With B2GP-PLYP-D3(BJ)//ωB97X-D3(BJ), we obtain for the gas-phase dissociation Si2H5(NiPr2) → SiH3SiHN(CH(CH3)2)2 + H (parent molecule: (diisopropylamino)disilane) (remark: not checked against measurements) an energy required to break the bond at T = 0 K of 3.52 eV.
With PBE0-D3(BJ)//ωB97X-D3(BJ), we obtain for the gas-phase dissociation GaMe2(NSi2H6) → GaMe(NSi2H6) + CH3 (remark: not checked against measurements) an energy required to break the bond at T = 0 K of 3.16 eV.